Simulation summary

When Sr3Pd15Bi2 (space group No. 123) is calculated with r2SCAN, the bulk modulus is 107 GPa.
When Mn3Nb7O14 (space group No. 63) is calculated with r2SCAN, the bulk modulus is 153 GPa.
We ran r2SCAN on Ti11Ta7Sn9C12 (space group P31m) and found that its bulk modulus is 157 GPa.
When Li2Cu4Cd4ZnIn4GeSe16 (space group No. 25) is calculated with r2SCAN+rVV10, the bulk modulus is 52 GPa.